DFT results

Formula, Space group, System, Theory, Result
Th3Cd2C, "Cmmm, no. 65", (041) facet, r2SCAN meta-GGA, surface energy 1.05 J/m2
TbCd3, P63/mmc, -, r2SCAN meta-GGA, energy of formation -0.34 eV/atom
monoclinic Ba2TiO4, -, -, "G0W0 from r2SCAN, with spin-orbit coupling where it matters, averaged at 300 K, over all directions", mean electron mass by G0W0 0.54 mₑ
Ba2Ag3InSn4, "P-4m2, no. 115", -, r2SCAN meta-GGA, energy of formation -0.45 eV/atom
Ag2InAlTe4, "I-4, no. 82", -, DD-r2SCANH with spin-orbit coupling, excess of the least direct gap over the band gap by DD-r2SCANH 0.00 eV
La4Ni2InB6, "R-3m, no. 166", -, r2SCAN meta-GGA, energy of formation -0.53 eV/atom
Mn3Fe, "Pmmm, no. 47", -, r2SCAN meta-GGA, energy of formation 0.04 eV/atom
Ba5GeBr4, "I4/m, no. 87", -, r2SCAN meta-GGA, energy of formation -1.73 eV/atom
Au2HfAl, "Fm-3m, no. 225", -, r2SCAN meta-GGA, energy of formation -0.53 eV/atom
Fe2WO6, "P4_2/mnm, no. 136", temperature: 300, Boltzmann equation in r2SCAN+U, "mean width of the phonons, as a share of their frequency, in r2SCAN+U at 300 K 3.4 %; share of the lattice thermal conductivity that is tunnelling between modes at 300 K by the Boltzmann equation in r2SCAN+U 9.00 %"
Ba2Bi2O5, "P2_1/c, no. 14", -, r2SCAN meta-GGA, bulk modulus 48 GPa
MgWIr2, "P4/mmm, no. 123", -, r2SCAN meta-GGA, density 16.43 g/cm³; energy above competing phases 5 meV/atom; cohesive energy 6.36 eV/atom; states at Fermi level 0.45 per eV per atom